Simulation summary

The etch step Cl2(g) → Cl (held as an anion, near the surface but with no covalent bond to it) + Cl (on 1 Se) (Cl2 breaking its Cl-Cl bond) on monolayer WSe2 (A_cell = 1.51 nm²) was studied in r2SCAN+rVV10 (remark: so low a frequency is only rough), where its lower bound on the transition state's imaginary frequency equals 84 cm-1.

Within HSE06, interstitial indium near the interface between amorphous HfO₂ and the underlying amorphous InGaZn₄O₇ (1.6 Å into the amorphous InGaZn4O7 from interface 1, bonded to 5 O at charge +3) (remark: one site in one model) is found to have a net spin moment (charge state +3) of 0.00 μB, a length of the In atom's shortest bond, to O (charge state +3) of 2.058 Å and an intrinsic atomic orbital (IAO) charge of the In atom (charge state +3) of 1.08 e.